{"compound": "CdMg5", "space_group": "Amm2", "method": "r2SCAN+SOC", "formation energy [eV/atom]": -0.04}
{"compound": "HgCd6S7", "space_group": "R3m", "method": "GGA-PBEsol", "formation energy [eV/atom]": -0.56}